r2SCAN meta-GGA run on anti-CdI2-type Ta2C finished: hyperbolic window width ΔE = 0.00 eV, CIELAB chroma = 3, CIELAB lightness = 76, colour coordinate a* = 0.00, b* = 3, lowest principal plasma energy = 3.72 eV
QSGW run on Mg2HgTe3 (Cc) finished: QSGW direct band gap = 2.84 eV
r2SCAN meta-GGA run on SrSi6N8 (110) surface (Imm2, No. 44) finished: γ_surf = 1.9 J/m²
Meep, on r2SCAN with the gap of HSE06 run on ferroelectric TaLiO3 finished: zone efficiency of a planar lens at 532 nm = 33.7 %
derived from AMSET without the carriers' screening of phonons (r2SCAN's bands fitted to HSE06's, with spin-orbit coupling), and from the phonons' Boltzmann equation (r2SCAN+rVV10) run on ordered Cd0.5Zn0.5Te0.75Se0.25 (C2, No. 5) finished: ZT_max (p-type, T = 600 K, κ_ph scaled from 300 K) = 0.27
r2SCAN meta-GGA run on CsNbS5 (P21/c), (001) surface finished: γ_surf = 0.1 J/m²
r2SCAN meta-GGA run on Pd8DyP2 (C2/m, No. 12) finished: intrinsic resistivity at 300 K = 28 uOhm cm
Boltzmann equation in r2SCAN, with Sr's mass set to 200 run on Sr2GdRuO6 (P21/c), temperature: 300, mass of: Sr, mass: 200.0 (remark: without scattering by spins) finished: orientation-averaged phonon thermal conductivity at 300 K from the Boltzmann transport equation using r²SCAN and a modified mass for one element = 2.83 W/(m·K), largest principal value of the r2SCAN BTE lattice thermal conductivity tensor at 300 K with the mass of one element artificially altered = 3.09 W/(m·K), smallest principal component of the lattice thermal conductivity tensor at 300 K from the Boltzmann transport equation with r²SCAN and a modified mass for one element = 2.64 W/(m·K), r2SCAN-BTE phonon thermal conductivity anisotropy factor (highest/lowest direction) at 300 K after changing the atomic mass of one element = 1.17, isotopically pure average lattice thermal conductivity at 300 K (r2SCAN, BTE, one element's mass changed) = 2.84 W/(m·K), r2SCAN phonon thermal conductivity in the a direction at 300 K from Boltzmann transport theory with one element's mass artificially altered = 2.65 W/(m·K)
r2SCAN with the coupling to phonons run on Li2Pd3Au7 (Fmmm) finished: electronic specific heat coefficient γ calculated with r2SCAN = 9.52 mJ/(mol K²)
r2SCAN meta-GGA run on Co6Ta2B (100) surface (Fm-3m, No. 225) finished: γ_surf = 3.0 J/m²
r2SCAN+rVV10 run on Bi2Pd3S2 (I213, No. 199) finished: volume = 21 A^3/atom
r2SCAN+rVV10 run on Te2SeO7 (Pmn21, No. 31) finished: volumetric mass density = 4.92 g/cc, energy relative to the most stable decomposition products = 37 meV atom⁻¹, cohesion energy = 3.70 eV per atom; vs lab value: density = 4.85 g/cm³ (X-ray diffraction)